Simulation summary

| formula | space group | case | functional | remark | resistivity at 300 K [μΩ cm] |
|---|---|---|---|---|---|
| Mg3Sc4Al | No. 123 | - | DFT (r2SCAN) | - | 40.3 |
| ordered Zr0.25Ti0.75Zn | No. 99 | - | DFT-PBEsol | - | 37.1 |
| Zr6Ga2Al | P-62m | - | DFT (r2SCAN) | - | 114.2 |
| RuCuAl4 | No. 166 | - | DFT-PBEsol | - | 15.5 |
| SrAg2Ge2 | No. 139 | - | DFT (r2SCAN) | - | 12.8 |
| IrZn6 | No. 225 | - | DFT-PBEsol | - | 31.0 |
| ZrNiSi | No. 186 | with the lattice vectors of TiNiSi | DFT (r2SCAN) | doubtful | 33.1 |
| InBSb2 | No. 115 | uniaxial strain ε = +1.6% along [001] | DFT-PBEsol | doubtful | 73.6 |